Calculated properties

Formula  System  Functional  Remark  Result
non-crystalline GeS2  reaction S-S + NH3 → S-NH2 + H-S of one molecule with one S-S bond, one 2.06 Å bond taken as representative, with the attacked S bonded to 1 S and 1 Ge and the leaving S bonded to 1 S and 1 Ge at an angle of 94° to the bond  rev-vdW-DF2 on r2SCAN+rVV10 geometries  barely checked against measurements; a learned potential made the glass; other bonds change too; probably about 0.2 eV too low, to judge by coupled cluster on molecules; the highest of 2 saddles; includes the molecule's move from another atom, where it may react more easily  activation barrier ΔE‡ referenced to the molecule's most stable precursor state at the bond 2.06 eV
pristine GaAs(110) surface  reaction H2 → H* + H* (dissociative adsorption), 1.35 nm² simulation cell  RPBE//r2SCAN+rVV10  r2SCAN+rVV10 missed its lab check on barriers  activation energy from the adsorbed state 1.38 eV; apparent barrier referenced to separated reactants 1.45 eV; energy barrier of the reverse step 0.75 eV; ΔE‡_overall, largest rise from any state to a subsequent one 1.45 eV
Si(111)-(2×2) adatom and rest-atom structure, clean  etch step PF3(g) → F (on 1 Si) + PF2 (on 1 Si), with the surface's Si-Si and Si-Si parted, and Si-Si formed (PF3 breaking its P-F bond), in-plane supercell area: 1.54 nm2  r2SCAN+rVV10  not checked against measurements; a lower path may exist  activation energy from the adsorbed state 0.94 eV; energy of the TS referenced to the separated reactants 0.60 eV; Eb,rev 2.42 eV; max_(i<j) (Ej − Ei) along the reaction path 0.94 eV
(111) surface of germanium with every outermost atom terminated by a single hydrogen atom  etch step (*Ge)SiH2(OH) + H2O(g) → *GeH + SiH2(OH)2(g) (H2O breaking the last Si-Ge back bond), lateral cell size: 1.25 nm²  HSE06-D3(BJ)//r2SCAN+rVV10 with a CCSD(T) cluster correction  r2SCAN+rVV10 missed its lab check on barriers  activation energy from the adsorbed state 1.32 eV; ΔE‡ measured from the separated reactants 0.98 eV; backward barrier from the surface-bound products 1.87 eV
AlN (0001) growth surface, 2×2, with N adatoms and H surface coverage  reaction GeH4(g) + H* → GeH3* + H2(g) (exchange with a surface group; the molecule's H atom bonds to the surface group's H atom, and the rest of the molecule stays on the surface) at a surface N adatom, 1.00 nm² simulation cell  ωB97M-V//r2SCAN+rVV10  not checked against measurements  activation energy from the adsorbed state 2.98 eV; apparent barrier referenced to separated reactants 2.69 eV; overall energy barrier including desorption (largest rise from any state to a later one) 2.98 eV
NH2/NH-terminated β-Si3N4(0001) (6.0 and 6.0 nm⁻², respectively)  reaction NH2* + aniline → NHPh* + NH3 (surface group's replacement), computational cell spanning 1.50 nm^2  r2SCAN+rVV10  not checked against measurements  activation energy from the adsorbed state 2.09 eV; E(TS) − E(separated reactants) 1.49 eV; backward activation energy from the adsorbed product complex 1.60 eV; overall energy barrier including desorption (largest rise from any state to a subsequent one) 2.09 eV
(0001) surface of α-Al2O3, hydroxylated with 15.3 bridging OH per nm²  reaction O-H* + Cu(hfac)(vtms) → O-Cu(vtms)* + Hhfac (first ligand exchange; vtms = vinyltrimethylsilane), computational cell spanning 1.37 nm^2  RPBE//r2SCAN+rVV10  r2SCAN+rVV10 missed its lab check on barriers; a higher saddle may lie on the way; no saddle was found  activation energy from the adsorbed state 0.56 eV; overall energy barrier including desorption (largest rise from any state to a subsequent one) 1.95 eV
clean (110) surface of GaSb  reaction Mg (adatom) + Ga (top layer) → Mg (top layer) + Ga (adatom) (an adatom's exchange into the top layer), 1.58 nm² simulation cell  RPBE//r2SCAN+rVV10  not checked against measurements  Ea, largest rise from a local minimum to a saddle point 0.63 eV; reverse activation barrier, largest minimum-to-saddle rise 0.45 eV
amorphous SiO2 with 2.1 OSiMe3 and 2.1 OH per nm²  etch step (*O)3Si(OSi(CH3)3) + HF(g) + H2O(g) → (*O)2SiF(OSi(CH3)3) + *OH + H2O(g) (HF breaking the Si-O back bond, with H2O as the proton's relay), at the Si that starts bonded to O at 1.59, O at 1.61, O at 1.65 and O at 1.65 Å, whose 1.61 Å bond breaks, 1.45 nm² cell  r2SCAN+rVV10  this method missed its lab check on barriers; one patch of a glass that a learned potential made; one site of one small amorphous model; the saddle covers only part of the step  activation energy from the adsorbed state 0.88 eV; ΔE‡ measured from the separated reactants -0.32 eV; backward barrier from the surface-bound products 0.42 eV
hydroxylated β-Ga2O3(010), with 5.8 terminal OH and 5.8 bridging OH per nm²  reaction O-H* + Ti(NMe2)4 → O-Ti(NMe2)3* + HNMe2 (first ligand exchange), 1.37 nm² cell  r2SCAN+rVV10  this method missed its lab check on barriers; a lower path may exist  activation energy from the adsorbed state 0.07 eV; apparent barrier referenced to separated reactants -1.10 eV; backward barrier from the adsorbed products 0.78 eV; overall energy barrier including desorption (largest rise from any state to a later one) 0.49 eV
amorphous Si2N2O with 1.7 NH2, 3.4 OH and 3.4 NH per nm²  etch step (*N)(*O)2Si(NH2) + HF(g) + HF(g) → (*N)(*O)2SiF + HF(g) + NH3(g) (HF replacing NH2, with a second HF as the proton's relay), at the Si that starts bonded to O at 1.63, O at 1.64, N at 1.71 and N at 1.72 Å, whose 1.71 Å bond breaks, 1.18 nm² cell  rev-vdW-DF2//r2SCAN+rVV10  r2SCAN+rVV10 missed its lab check on barriers; a higher saddle may lie on the way; its edge-sharing tetrahedra may be unusually reactive; one patch of a glass that a learned potential made; one site of one small amorphous model; the saddle covers only a later part of the step; the surface is metastable, as it has a lower form  activation energy from the adsorbed state 0.40 eV; ΔE‡ measured from the separated reactants -1.32 eV; overall energy barrier (largest increase from any state to a subsequent one, including desorption) 1.08 eV
otherwise clean GaN(10-10)  reaction C2H5* + H* → C2H6(g) (recombinative desorption) at two top atoms that face each other across a trough (Ga-C2H5 and N-H), 1.32 nm² cell  HSE06-D3(BJ)//r2SCAN+rVV10  r2SCAN+rVV10 missed its lab check on barriers  energy barrier measured from the start of the path 1.54 eV; backward barrier from the adsorbed products 0.74 eV